With LDA, we obtain for Sr2TlInBr2Cl4 (space group P1, no. 1) (remark: doubtful: it includes the strain energy of another functional's geometry) a mixing enthalpy with respect to R3 Sr2TlInBr6 and R3 Sr2TlInCl6 of 0.200 meV per atom.